[r2SCAN+rVV10] bare Ru(0001) slab, (2,4-dimethylpentadienyl)(ethylcyclopentadienyl)ruthenium adsorbed, 1.01 nm² of surface per supercell (remark: crowded by its periodic images; the adsorbed molecule has a nearly broken bond): closest Ru···Ru contact between the adsorbed molecule and the surface = 2.60 Å, d_min(C_molecule–Ru_surface) = 2.10 Å, Δd_max(Ru–C)/d_0 upon adsorption = 100 %, q_Bader of the adsorbed molecule = -0.73 e